Simulation summary

crystal & system & theory & remark & thermodynamic transition level ε(+2/+1) relative to the β-Ga$_{2}$O$_{3}$ VBM [eV] & thermodynamic transition level ε(+1/0) relative to the β-Ga$_{2}$O$_{3}$ VBM [eV] \\
\hline
an O vacancy near the interface of amorphous Al2O3 on β-Ga2O3(-201) & 1.1 Å into the β-Ga2O3 from interface 1 & HISS & one site in one model; a metastable level in HSE06; the same calculation in HSE06 missed its lab check & 3.54 & 2.71 \\